{"compound": "clean (100)-oriented TiN surface", "system": "dicobalt hexacarbonyl tert-butylacetylene adsorbed on a full inhibitor layer of aniline (bound by aniline → C6H6N* + ½ H2; 4.5 per nm²), surface cell area 1.78 nm²", "method": "transition-state theory on optB88-vdW//r²SCAN+rVV10", "remark": "not checked against measurements; with estimated vibrations", "log10 of the rate constant of molecular desorption in s⁻¹ (150 °C)": 10.5, "log10 of the rate constant of molecular desorption in s⁻¹ (250 °C)": 12.2}
{"compound": "Si(100)-(2×1), with one NH2 and one H on each dimer, and every NH2 on the same side of the row", "system": "Mo(CO)6 adsorbed, 1.18 nm² cell", "method": "transition-state theory on r²SCAN+rVV10", "remark": "not checked against measurements", "log10 of the rate constant of molecular desorption in s⁻¹ (150 °C)": 12.4}
{"compound": "clean Ru(0001)", "system": "bis(ethylcyclopentadienyl)ruthenium adsorbed on a full inhibitor layer of pinacolborane (bound by HBpin → BC6H12O2* + ½ H2; 2.5 per nm²), less one molecule per cell,, surface cell area 1.57 nm²", "method": "transition-state theory on rev-vdW-DF2//r²SCAN+rVV10", "remark": "not checked against measurements; with estimated vibrations", "log10 of the rate constant of molecular desorption in s⁻¹ (150 °C)": 12.6}
{"compound": "amorphous SiO2 with 4.1 OH per nm²", "system": "bis(1-dimethylamino-2-propoxo)copper adsorbed on a full inhibitor layer of (dimethylamino)trimethylsilane (bound by SiMe3(NMe2) + H* → SiC3H9* + C2H7N; 2.8 per nm²), 1.45 nm² cell", "method": "transition-state theory on r²SCAN+rVV10", "remark": "not checked against measurements; crowded by its periodic images; one patch of a glass that a learned potential made; the slab has a lower form; with estimated vibrations", "log10 of the rate constant of molecular desorption in s⁻¹ (150 °C)": 12.0}
{"compound": "non-crystalline Al2O3 with 7.2 surface OH groups per square nanometer", "system": "HfCl4 adsorbed on a full inhibitor layer of bis(dimethylamino)dimethylsilane (bound by SiMe2(NMe2)2 + H* → SiC4H12N* + C2H7N; 1.8 per nm²), surface cell area 1.11 nm²", "method": "transition-state theory on rev-vdW-DF2//r²SCAN+rVV10", "remark": "not checked against measurements; one patch of a glass that a learned potential made; the slab has a lower form; with estimated vibrations", "log10 of the rate constant of molecular desorption in s⁻¹ (150 °C)": 6.0, "log10 of the rate constant of molecular desorption in s⁻¹ (250 °C)": 8.2, "log10 of the rate constant of molecular desorption in s⁻¹ (350 °C)": 9.6}
{"compound": "non-crystalline HfO2 with 6.7 surface OH groups per square nanometer", "system": "tetrakis(ethylmethylamido)hafnium adsorbed on a full inhibitor layer of ethanol (bound by EtOH + OH* → C2H5O* + H2O; 5.9 per nm²), less one molecule per cell,, surface cell area 1.19 nm²", "method": "transition-state theory on rev-vdW-DF2//r²SCAN+rVV10", "remark": "not checked against measurements; crowded by its periodic images; one patch of a glass that a learned potential made; with estimated vibrations", "log10 of the rate constant of molecular desorption in s⁻¹ (150 °C)": 11.6}
{"compound": "dimerized (100) face of Si0.5Ge0.5 (2×1 reconstruction, every dimer atom singly H-terminated)", "system": "(tert-butyl)phosphine adsorbed, surface cell area 1.22 nm²", "method": "transition-state theory on optB88-vdW//r²SCAN+rVV10", "remark": "not checked against measurements; one random arrangement of the alloy", "log10 of the rate constant of molecular desorption in s⁻¹ (150 °C)": 11.9, "log10 of the rate constant of molecular desorption in s⁻¹ (250 °C)": 12.7}
{"compound": "clean Cu(111)", "system": "dicarbonyl(cyclopentadienyl)cobalt adsorbed on a full inhibitor layer of aniline (bound by aniline → C6H6N* + ½ H2; 5.4 per nm²), surface cell area 1.48 nm²", "method": "transition-state theory on optB88-vdW//r²SCAN+rVV10", "remark": "not checked against measurements; with estimated vibrations", "log10 of the rate constant of molecular desorption in s⁻¹ (150 °C)": 12.2}
{"compound": "a-WO3 with 4.1 OH/nm² (W native oxide model)", "system": "MoO2Cl2 adsorbed on a full inhibitor layer of 3-hexyne (bound by hexyne + H* → C6H11*; 2.7 per nm²), surface cell area 1.46 nm²", "method": "transition-state theory on HSE06-D3(BJ)//r²SCAN+rVV10", "remark": "not checked against measurements; one patch of a glass that a learned potential made; with estimated vibrations", "log10 of the rate constant of molecular desorption in s⁻¹ (250 °C)": 11.5, "log10 of the rate constant of molecular desorption in s⁻¹ (400 °C)": 12.6}
{"compound": "clean Co(0001)", "system": "tricarbonyl(trimethylenemethane)ruthenium adsorbed on a full inhibitor layer of trimethoxy(propyl)silane (bound by Si(nPr)(OMe)3 → SiC6H15O3* + ½ H2; 1.4 per nm²), surface cell area 1.47 nm²", "method": "transition-state theory on optB88-vdW//r²SCAN+rVV10", "remark": "not checked against measurements; it binds more strongly between the inhibitors; with estimated vibrations", "log10 of the rate constant of molecular desorption in s⁻¹ (150 °C)": 10.8, "log10 of the rate constant of molecular desorption in s⁻¹ (250 °C)": 12.2, "log10 of the rate constant of molecular desorption in s⁻¹ (350 °C)": 13.0}
{"compound": "clean W(110)", "system": "tetraisopropoxohafnium adsorbed on a full inhibitor layer of butanethiol (bound by BuSH → C4H9S* + ½ H2; 6.1 per nm²), less one molecule per cell,, surface cell area 1.48 nm²", "method": "transition-state theory on r²SCAN+rVV10", "remark": "not checked against measurements; the reference layer relaxed to a lower form; with estimated vibrations", "log10 of the rate constant of molecular desorption in s⁻¹ (150 °C)": 12.3}
{"compound": "amorphous Si3N4 with 4.3 NH2 and 4.3 NH per 100 Å² of surface", "system": "bis(N,N'-diisopropylacetamidinato)manganese adsorbed, surface cell area 2.33 nm²", "method": "transition-state theory on rev-vdW-DF2//r²SCAN+rVV10", "remark": "not checked against measurements; one patch of a glass that a learned potential made; the adsorbed molecule has a nearly broken bond; the slab has a lower form", "log10 of the rate constant of molecular desorption in s⁻¹ (150 °C)": 11.2}